First-principles data

DFT (PBEsol) run on CrMo3Ru2 (R-3m), +2.4% biaxial strain in the (11-20) plane finished: V/N = 14.8 Å3/atom
DFT (PBEsol) run on InGa2AlP4 (P-42m, #111), biaxially strained by -0.5% in the (001) plane finished: V/N = 21.3 Å3/atom
DFT-LDA run on Pt3Te2 (R32, #155) finished: calculated bandgap energy = 0.00 eV
GW (G0W0 from r²SCAN) run on ZrS2 (R-3m, #166), biaxially strained by +1.5% in the (0001) plane finished: calculated direct band gap = 2.559 eV
r2SCAN meta-GGA run on Rh3Al (Pm-3m, #221) finished: V/N = 13.7 Å3/atom
r2SCAN meta-GGA run on ScAl3B8 (P6/mmm, #191) finished: ΔHf = -0.25 eV/atom
r²SCAN+rVV10 run on Ni3In2Se2 shandite, biaxially strained by -0.75% in the (11-20) plane finished: V/N = 16.7 Å3/atom
HSE06 hybrid DFT run on CdHgSSe (Pmm2, #25) finished: calculated bandgap energy = 0.86 eV
PET-MAD-S 1.6+D3(BJ) (machine-learned potential) run on SrCaBiBr (R3m) finished: bulk modulus B = 25 GPa
DFT (PBEsol) run on TiTe2 (Fd-3m) (remark: without LO-TO splitting) finished: highest-frequency Γ mode without LO–TO splitting = 255 cm^-1
PET-OMAD-S (machine-learned potential) run on Cu2TiS3 (C2/m, #12) finished: bulk modulus B = 64 GPa
AM05 run on YPt2Cu (P4/mmm) finished: V/N = 16.1 Å3/atom